Calculated properties

* Cs3Ag3Bi2 [I-43m]: HSE calculated least direct gap 0.82 eV, calculated band gap with spin-orbit coupling 0.25 eV
* Co3NiCu6 [R3m], u: 6.7, double counting: fixed, bands: pbesol, kelvin: 600: PBEsol+DMFT at 600 K with U = 6.7 eV and a fixed double counting, paramagnetic paramagnet's gap by DMFT 0.0 eV, mass enhancement by DMFT 2.11, electronic heat capacity coefficient γ by DMFT, per formula unit 89.0 mJ/(mol K²), paramagnet's largest lasting local moment along one axis by DMFT 0.93 μB, largest instantaneous local moment along one axis by DMFT 1.64 μB
* InAlSnO5 [Cc]: r2SCAN+rVV10 density 6.52 g/cm³, energy above competing phases 94 meV/atom, cohesive energy 5.30 eV/atom
* Zr3VB8 [P6/mmm]: r²SCAN density 5.91 g/cm³, energy above competing phases 33 meV/atom, cohesive energy 6.90 eV/atom, states at Fermi level 0.22 per eV per atom
* Fe7Al [C2/m]: r²SCAN net moment 2.19 μB/atom
* Y2TaPdS6 [Pnma]: r2SCAN+rVV10 volume 21.1 Å³/atom
* Cr2Ru3Al [P-3m1], (10-10)-oriented surface: r²SCAN surface energy 2.70 J/m2
* MgHf2Ta2C2 [P63/mmc]: r²SCAN density 11.33 g/cm³, energy above competing phases 63 meV/atom, cohesive energy 7.09 eV/atom, states at Fermi level 0.37 per eV per atom
* LaAu3C3 [P2/m]: r²SCAN density 9.46 g/cm³, energy above competing phases 599 meV/atom, cohesive energy 5.14 eV/atom, states at Fermi level 0.19 per eV per atom
* AlP3O6N2 [C2]: r2SCAN+rVV10 density 2.69 g/cm³, energy above competing phases 29 meV/atom, cohesive energy 5.51 eV/atom
* MnCoAl2 [I4/mmm]: r²SCAN shear modulus 84 GPa, Young's modulus 209 GPa
* Sc4PdPt [Pmc21]: r²SCAN energy of formation -0.85 eV/atom
* Al2WO6 [P-31m], temperature: 1600: PET-MAD, by classical dynamics at 300 K linear thermal expansion at 300 K in dynamics under a universal potential 8.4 10⁻⁶/K
* Ga2HfTaN5 [Pca21]: r²SCAN volume 12.2 Å³/atom
* ordered BeTe0.5Se0.5 [P-4m2]: r2SCAN+rVV10 density 4.74 g/cm³, energy above competing phases 42 meV/atom, cohesive energy 3.91 eV/atom
* ordered Pd3Hg4.5Zn0.5Te [P-4m2]: r2SCAN+rVV10 volume 21.6 Å³/atom
* AlRuO4 [I41md]: r²SCAN density 5.44 g/cm³, energy above competing phases -11 meV/atom, cohesive energy 5.53 eV/atom
* TiWO5 [P21/c]: r2SCAN+rVV10 density 6.67 g/cm³, energy above competing phases 17 meV/atom, cohesive energy 6.70 eV/atom
* BaOsO3 [P63/mmc]: GGA-PBEsol shear modulus 49 GPa, Young's modulus 133 GPa
* Cu4PtO5 [Cccm]: r2SCAN+U+rVV10 calculated least direct gap 1.61 eV
* Mn2IF3 [Pc]: r2SCAN+U energy of formation -2.35 eV/atom
* Nd2TiVO6 [C2/c], (110)-oriented surface: r²SCAN (remark: perhaps lowered by a distortion) surface energy 1.37 J/m2
* Ag2TiSnO6 [P2/m]: r2SCAN+rVV10 volume 12.1 Å³/atom
* Co19NiAl15 [I4]: r²SCAN density 6.57 g/cm³, cohesive energy 4.66 eV/atom, states at Fermi level 0.405 per eV per atom